According to optB88-vdW, the neutral point defect v<sub>S</sub> (site 2 of 3) in Pt<sub>4</sub>S<sub>3</sub>Te<sub>5</sub> [P3m1, trigonal] (36-atom host supercell, chemical potentials taken from the elemental phases) (remark: doubtful: it includes the strain energy of another functional's geometry) has a formation energy of 1.9 eV.
At the HSE level, a (11-20) slab of Li<sub>6</sub>AsSb [P-6m2, hexagonal] (6.7-Å-thick slab) shows a computed lowest direct bandgap of 1.494 eV.
At the GGA-PBEsol level, the neutral point defect Ba<sub>Na</sub> (6-fold site) in Na<sub>16</sub>Ba<sub>6</sub>N [Im-3m, cubic] (46-atom host supercell, chemical potentials taken from the elemental phases) shows a formation energy of 0.3 eV.
According to PET-OMat-S (machine-learned potential), CdZn<sub>3</sub>S<sub>2</sub>Se<sub>2</sub> [Cm, monoclinic] has a frequency of the lowest Γ-point optical mode (negative values denote imaginary frequencies) of 51.87 cm⁻¹.
At the r2SCAN+D3(BJ)-ATM level, the point defect S<sub>Cl</sub> in CaYO<sub>2</sub>Cl [C2/m, monoclinic] (1 out of 6) (remark: doubtful: it includes the strain energy of another functional's geometry) shows an energy of substitution of 3.1 eV.
According to AM05, the neutral point defect Ca<sub>W</sub> in Sr<sub>2</sub>CaWN<sub>4</sub> [Pmn2<sub>1</sub>, orthorhombic] (32-atom supercell) has a net spin magnetic moment per cell of 3.998 μB and a largest local magnetic moment (spin contribution) of 0.857 μB.
At the PET-OMAD-S (machine-learned potential) level, YScRhPt [P4mm, tetragonal] shows an incompressibility of 124 GPa.
According to GGA-PBEsol, Sn<sub>7</sub>Ge<sub>4</sub>Si [P3m1, trigonal] has an electronic density of states near the Fermi level (within about 0.4 eV) of 0.136 states/eV per atom.
According to SevenNet-l3i5 (machine-learned potential), WNi<sub>6</sub>Cu<sub>5</sub> [Cmmm, orthorhombic] has an incompressibility of 171 GPa.
According to r2SCAN+rVV10, a (100) slab of LaRuNiGa<sub>2</sub> [P4/nmm, tetragonal] (4.3-Å-thick slab) (remark: doubtful) has an electronic density of states near the Fermi level (within about 0.2 eV) of 0.439 states/eV per atom.
According to r²SCAN, the (001) surface of Pd6NiAl2 [Fmmm] (12.0 Å film) has a surface energy σ of 1.6 J m⁻².
At the rVV10 level, a freestanding sheet of Ta<sub>3</sub>WSe<sub>8</sub> [Cm, monoclinic] (1 monolayer) shows an electronic density of states near the Fermi level (within about 0.2 eV) of 0.516 states/eV per atom.
At the r²SCAN level, a (0001) slab of La<sub>2</sub>Pt<sub>6</sub>Zn [P-3m1, trigonal] (6.1-Å-thick slab) shows a computed VBM–CBM gap of 0.0 eV.
According to HISS, a (100) slab of BeHg<sub>2</sub>Te<sub>3</sub> [Cmc2<sub>1</sub>, orthorhombic] (19.6-Å-thick slab) (remark: doubtful: it includes the strain energy of another functional's geometry) has a surface energy σ of 0.2 J m⁻².
According to GGA-PBEsol, PdRh<sub>4</sub>Pt<sub>3</sub>Ag<sub>4</sub> [Cm, monoclinic] has an aggregate compressional wave velocity V<sub>P</sub> of 4.687 km/s, a transverse acoustic velocity v<sub>T</sub> in polycrystalline form of 2.326 km/s and a Debye characteristic temperature from elastic data of 315.8 K.
At the r²SCAN level, a (010) slab of InAlN<sub>2</sub> [Pna2<sub>1</sub>, orthorhombic] (6.6-Å-thick slab) shows a surface energy σ of 1.9 J m⁻².